Calculated properties

MS0 predicts that F6 Nb1 V1 (Fm-3m) (remark: not the ground state) has a density of states within about 0.2 eV of the Fermi level of 0.878 states/eV per atom, a spin polarisation near the Fermi level of -95.32 % and a largest spin moment on one atom of 2.595 μB.
r²SCAN gives Ni2 P4 Pd2 Ti3 (Pm) a volume of 14.2 Å³ per atom.
Experimentally, Cr2 Se3 (phase not stated) has a formation enthalpy of -268 kJ/mol (derived from transport rate data, chemical transport rates). PET-OMat-S (machine-learned potential) gives Cr2 Se3 (P-31c) a formation energy of -0.52 eV per atom.
r²SCAN predicts that Ag1 Cu1 O3 (C2) has a volume of 11.2 Å³ per atom.
DD-r²SCANH gives Al3 O7 Sb1 (R3m) a calculated band gap of 5.07 eV.
HSE06 gives Cr7 V1 (I4/mmm) a lowest optical phonon at the zone centre (negative if imaginary) of 200.2 cm⁻¹.
PBEsol predicts that O3 Sn1 Sr1 (Imma) (+1% (100) biaxial strain) has an onset of strong absorption (10 per μm) of 3.034 eV, a reflectance at 589 nm of 16.31 %, a refractive index at 589 nm of 2.355, an extinction coefficient at 589 nm of 0.027, a refractive index at 193 nm of 2.389 and an extinction coefficient at 193 nm of 0.751.
optPBE-vdW predicts that S4 Sc1 Zr3 (Pm-3m) has a formation energy of -1.63 eV per atom.